First-principles data

At the MACE-MPA-0 (machine-learned potential) level, PbMoSe3Te in Pm (remark: doubtful: it includes the strain energy of another functional's geometry) shows a heat of formation of -0.18 eV/atom. At the PBEsol level, InYO₂ in Cccm, #66 shows an atomic volume of 14.4 Å³/atom. At the GLLB-SC level, Cd₆TiO₈ in Fm3̄m, #225 (under 6 GPa) (remark: doubtful: the differences between the cells may be largely numerical noise or rounding) shows a directional harmonic mean hole mass ⟨1/mh*⟩⁻¹ of 0.814 mₑ. According to PBEsol, Mg₃Zn₄S₅Se₂ in R3m, #160 has a CBM effective mass of 0.18 mₑ. At the BEEF-vdW level, Ba₂LuBiO₆ in C2/m, #12 shows a min. optical phonon freq. at Γ (imag. as negative) of 33.55 1/cm. According to r²SCAN, Ti2Cr2CN3 in Cmm2 (+0.5% uniaxial strain along [001]) has a d_max from Cr to its first coordination shell of 2.158 Å and a mean ε_trans of -0.086 %. According to r²SCAN, Nb₃MoSi₂ in Fmm2, #42 has an electronic density of states near the Fermi level (within about 0.2 eV) of 0.807 states/eV per atom. According to PBEsol, Ga5Al3As8 in Cm has an atomic volume of 23.0 Å³/atom. At the r²SCAN level, IrCoPbO6 in P-31c shows a heat of formation of -1.01 eV/atom. According to r²SCAN, Ba₂MgSeO₆ in Fm3̄m, #225 (under biaxial strain of -2.4% in the (001) plane) has a mass density of 6.379 g/cm^3, an average nearest-neighbor distance of 2.034 Å, a shortest Mg–X distance (X in the first shell) of 2.068 Å, a d_max from Mg to its first coordination shell of 2.248 Å and a (001) out-of-plane strain of 2.590 %. At the r²SCAN-L level, Lu₂GeSe in R3̄m, #166 shows an atomic volume of 23.3 Å³/atom. At the HSE06+D3(BJ) level, Zr₃Ti₂S₇Se₃ in P3m1, #156 shows a calculated electronic band gap of 0.35 eV. According to HSE03, W₃VS₆Se₂ in P3m1, #156 (under 2 GPa) has a highest spin moment of any atom of 0.975 μ_B. According to PBEsol, Ag₂CuSn in P4/mmm, #123 has a min. optical phonon freq. at Γ (imag. as negative) of 72.52 1/cm. At the LDA level, Cd₂Be₄Se₃Te₃ in P3m1, #156 shows a calculated electronic band gap of 0.41 eV. According to r²SCAN, CuGaSTe in Cc, #9 has an atomic volume of 22.6 Å³/atom.